First-principles data

formula, symmetry, system, theory, remark, result
4H-silicon carbide, -, "Ptᵢ defect, global-minimum configuration found for each charge state", DFT-HSE06, not checked against measurements, "lowest eigenvalue of the elastic dipole tensor in charge state +2, with the Fermi level at the VBM (positive for lattice expansion) 21.7 eV; intermediate principal double-force moment of the defect (elastic dipole, positive = expansive), charge +2, Fermi level at the top of the valence band 33.8 eV; largest elastic dipole eigenvalue at charge +2, Fermi energy at the valence-band maximum (positive if the lattice expands) 35.2 eV"
zinc-blende aluminum arsenide, "F4̄3m, no. 216", "Pᵢ defect, lowest-energy state along the hop path", DFT-r2SCAN, not checked against measurements, "lowest eigenvalue of the elastic dipole tensor in charge state -1, with the Fermi level at the VBM (positive for lattice expansion) 1.7 eV; intermediate principal double-force moment of the defect (elastic dipole, positive = expansive), charge -1, Fermi level at the top of the valence band 11.6 eV; largest elastic dipole eigenvalue at charge -1, Fermi energy at the valence-band maximum (positive if the lattice expands) 14.9 eV"
monoclinic hafnium oxide, "P2₁/c, no. 14", "Agᵢ defect, global-minimum configuration found for each charge state", DD-r2SCAN, not checked against measurements, "lowest eigenvalue of the elastic dipole tensor in charge state +3, with the Fermi level at the VBM (positive for lattice expansion) 7.7 eV; intermediate principal double-force moment of the defect (elastic dipole, positive = expansive), charge +3, Fermi level at the top of the valence band 16.9 eV; largest elastic dipole eigenvalue at charge +3, Fermi energy at the valence-band maximum (positive if the lattice expands) 22.7 eV"
B20 cobalt monosilicide, -, Mo_Co defect, DFT-r2SCAN, not checked against measurements, lowest principal value of the force dipole tensor (positive when it dilates the crystal) 16.4 eV; intermediate eigenvalue of the elastic dipole tensor (positive for lattice expansion) 16.4 eV; largest principal value of the elastic dipole tensor (positive for lattice expansion) 18.2 eV
wurtzite GaN, P63mc, "O on N's site next to interstitial H, in its lowest form at each charge", DFT-r2SCAN, not checked against measurements, "P_min (q = 0), lowest principal value of the elastic dipole tensor P_ij (P > 0 for expansion) 2.5 eV; median of the three elastic dipole tensor eigenvalues for the defect with charge 0 (positive when the crystal tends to expand) 5.1 eV; elastic dipole tensor, max. principal value (q = 0, > 0 for expansion) 6.6 eV"
α-alumina, -, "Hᵢ defect, global-minimum configuration found for each charge state", DFT-r2SCAN, not checked against measurements, "lowest eigenvalue of the elastic dipole tensor in charge state +1, with the Fermi level at the VBM (positive for lattice expansion) -0.8 eV; intermediate principal double-force moment of the defect (elastic dipole, positive = expansive), charge +1, Fermi level at the top of the valence band 3.6 eV; largest elastic dipole eigenvalue at charge +1, Fermi energy at the valence-band maximum (positive if the lattice expands) 12.0 eV"
rutile germanium dioxide, "P4₂/mnm, no. 136", "Pᵢ defect, lowest-energy state along the hop path", DFT-PBEsol, not checked against measurements, "lowest eigenvalue of the elastic dipole tensor in charge state +3, with the Fermi level at the VBM (positive for lattice expansion) 27.8 eV; intermediate principal double-force moment of the defect (elastic dipole, positive = expansive), charge +3, Fermi level at the top of the valence band 29.1 eV; largest elastic dipole eigenvalue at charge +3, Fermi energy at the valence-band maximum (positive if the lattice expands) 32.3 eV"
m-zirconia, -, "Oᵢ–Si_Zr center, global-minimum configuration found for each charge state", DFT-HSE06, not checked against measurements, "P_min (q = 0), lowest principal value of the elastic dipole tensor P_ij (P > 0 for expansion) -8.0 eV; median of the three elastic dipole tensor eigenvalues for the defect with charge 0 (positive when the crystal tends to expand) -1.3 eV; elastic dipole tensor, max. principal value (q = 0, > 0 for expansion) 4.8 eV"
BN, F-43m, "interstitial H, in its lowest form at each charge", DFT-HSE06, not checked against measurements, "lowest eigenvalue of the elastic dipole tensor in charge state +1, with the Fermi level at the VBM (positive for lattice expansion) 3.4 eV; intermediate principal double-force moment of the defect (elastic dipole, positive = expansive), charge +1, Fermi level at the top of the valence band 5.6 eV; largest elastic dipole eigenvalue at charge +1, Fermi energy at the valence-band maximum (positive if the lattice expands) 21.2 eV"
L12 scandium trialuminide, "Pm3̄m, no. 221", Co_Al defect, DFT-PBEsol, not checked against measurements, lowest principal value of the force dipole tensor (positive when it dilates the crystal) -5.1 eV; intermediate eigenvalue of the elastic dipole tensor (positive for lattice expansion) -3.2 eV; largest principal value of the elastic dipole tensor (positive for lattice expansion) -3.2 eV
InGaZnO4, P2/m, "Li on Zn's site next to Li on Zn's site, with its cations ordered, in its lowest form at each charge", DD-r2SCAN, the supercell may bias an open shell's anisotropy; not checked against measurements, "lowest eigenvalue of the elastic dipole tensor in charge state -1, with the Fermi level at the VBM (positive for lattice expansion) -6.2 eV; intermediate principal double-force moment of the defect (elastic dipole, positive = expansive), charge -1, Fermi level at the top of the valence band -3.2 eV; largest elastic dipole eigenvalue at charge -1, Fermi energy at the valence-band maximum (positive if the lattice expands) -2.7 eV"
beta-gallium oxide, -, "V_O–N_O center, lowest-energy state along the hop path", DFT-HSE06, a rival form or path lies close; not checked against measurements, "lowest eigenvalue of the elastic dipole tensor in charge state -1, with the Fermi level at the VBM (positive for lattice expansion) -6.6 eV; intermediate principal double-force moment of the defect (elastic dipole, positive = expansive), charge -1, Fermi level at the top of the valence band 2.2 eV; largest elastic dipole eigenvalue at charge -1, Fermi energy at the valence-band maximum (positive if the lattice expands) 5.6 eV"
quartz (silica), "P3₂21, no. 154", "Irᵢ defect, global-minimum configuration found for each charge state", DD-r2SCAN, the supercell may bias an open shell's anisotropy; not checked against measurements, "lowest eigenvalue of the elastic dipole tensor in charge state +1, with the Fermi level at the VBM (positive for lattice expansion) 3.6 eV; intermediate principal double-force moment of the defect (elastic dipole, positive = expansive), charge +1, Fermi level at the top of the valence band 4.3 eV; largest elastic dipole eigenvalue at charge +1, Fermi energy at the valence-band maximum (positive if the lattice expands) 7.3 eV"
orthorhombic nickel monosilicide, "Pnma, no. 62", Al_Ni defect, DFT-r2SCAN, not checked against measurements, lowest principal value of the force dipole tensor (positive when it dilates the crystal) 6.2 eV; intermediate eigenvalue of the elastic dipole tensor (positive for lattice expansion) 9.0 eV; largest principal value of the elastic dipole tensor (positive for lattice expansion) 11.0 eV
diamond cubic silicon, "Fd3̄m, no. 227", "Oᵢ–B_Si center, global-minimum configuration found for each charge state", DD-r2SCAN, -, "lowest eigenvalue of the elastic dipole tensor in charge state -1, with the Fermi level at the VBM (positive for lattice expansion) -9.3 eV; intermediate principal double-force moment of the defect (elastic dipole, positive = expansive), charge -1, Fermi level at the top of the valence band -8.6 eV; largest elastic dipole eigenvalue at charge -1, Fermi energy at the valence-band maximum (positive if the lattice expands) 6.6 eV"
beta-silicon nitride, "P6₃/m, no. 176", "P_Si–B_Si center, global-minimum configuration found for each charge state", DD-r2SCAN, the supercell may bias an open shell's anisotropy; not checked against measurements, "lowest eigenvalue of the elastic dipole tensor in charge state +1, with the Fermi level at the VBM (positive for lattice expansion) -22.1 eV; intermediate principal double-force moment of the defect (elastic dipole, positive = expansive), charge +1, Fermi level at the top of the valence band -13.4 eV; largest elastic dipole eigenvalue at charge +1, Fermi energy at the valence-band maximum (positive if the lattice expands) -12.4 eV"
wurtzite zinc oxide, "P6₃mc, no. 186", "V_Zn defect, global-minimum configuration found for each charge state", HSEsol, not checked against measurements, "lowest eigenvalue of the elastic dipole tensor in charge state -2, with the Fermi level at the VBM (positive for lattice expansion) 1.0 eV; intermediate principal double-force moment of the defect (elastic dipole, positive = expansive), charge -2, Fermi level at the top of the valence band 1.6 eV; largest elastic dipole eigenvalue at charge -2, Fermi energy at the valence-band maximum (positive if the lattice expands) 1.6 eV"
face-centered cubic aluminum, -, "complex formed by an Al vacancy and a substitutional vanadium dopant, lowest-energy state along the hop path", DFT-r2SCAN, the same calculation in PBEsol missed its lab check, lowest principal value of the force dipole tensor (positive when it dilates the crystal) -4.9 eV; intermediate eigenvalue of the elastic dipole tensor (positive for lattice expansion) -3.9 eV; largest principal value of the elastic dipole tensor (positive for lattice expansion) -3.9 eV
C, Fd-3m, "B on C's site next to interstitial H, in its lowest form at each charge", DD-r2SCAN, the pair may not be bound, "lowest eigenvalue of the elastic dipole tensor in charge state -2, with the Fermi level at the VBM (positive for lattice expansion) 8.5 eV; intermediate principal double-force moment of the defect (elastic dipole, positive = expansive), charge -2, Fermi level at the top of the valence band 8.7 eV; largest elastic dipole eigenvalue at charge -2, Fermi energy at the valence-band maximum (positive if the lattice expands) 47.8 eV"
wurtzite aluminum nitride, "P6₃mc, no. 186", "Ge_Al defect, global-minimum configuration found for each charge state", DFT-r2SCAN, not checked against measurements, "lowest eigenvalue of the elastic dipole tensor in charge state -1, with the Fermi level at the VBM (positive for lattice expansion) 11.7 eV; intermediate principal double-force moment of the defect (elastic dipole, positive = expansive), charge -1, Fermi level at the top of the valence band 11.7 eV; largest elastic dipole eigenvalue at charge -1, Fermi energy at the valence-band maximum (positive if the lattice expands) 12.8 eV"
HfZrO4, Pc, "F on O's site next to a vacancy of Hf, an ordered alloy, in its lowest form at each charge", DFT-HSE06, not checked against measurements, "lowest eigenvalue of the elastic dipole tensor in charge state -3, with the Fermi level at the VBM (positive for lattice expansion) 3.0 eV; intermediate principal double-force moment of the defect (elastic dipole, positive = expansive), charge -3, Fermi level at the top of the valence band 13.0 eV; largest elastic dipole eigenvalue at charge -3, Fermi energy at the valence-band maximum (positive if the lattice expands) 15.0 eV"
α-molybdenum disilicide, -, P_Mo defect, DFT-r2SCAN, not checked against measurements, lowest principal value of the force dipole tensor (positive when it dilates the crystal) 0.0 eV; intermediate eigenvalue of the elastic dipole tensor (positive for lattice expansion) 13.0 eV; largest principal value of the elastic dipole tensor (positive for lattice expansion) 15.6 eV
Si2N2O, Cmc21, "N on O's site, in its lowest form at each charge", DFT-HSE06, the supercell may bias an open shell's anisotropy; not checked against measurements, "lowest eigenvalue of the elastic dipole tensor in charge state +1, with the Fermi level at the VBM (positive for lattice expansion) 0.3 eV; intermediate principal double-force moment of the defect (elastic dipole, positive = expansive), charge +1, Fermi level at the top of the valence band 1.5 eV; largest elastic dipole eigenvalue at charge +1, Fermi energy at the valence-band maximum (positive if the lattice expands) 3.5 eV"
B1 magnesium oxide, -, "V_O–Li_Mg center, global-minimum configuration found for each charge state", DFT-HSE06, not checked against measurements, "lowest eigenvalue of the elastic dipole tensor in charge state +1, with the Fermi level at the VBM (positive for lattice expansion) 1.3 eV; intermediate principal double-force moment of the defect (elastic dipole, positive = expansive), charge +1, Fermi level at the top of the valence band 3.6 eV; largest elastic dipole eigenvalue at charge +1, Fermi energy at the valence-band maximum (positive if the lattice expands) 3.6 eV"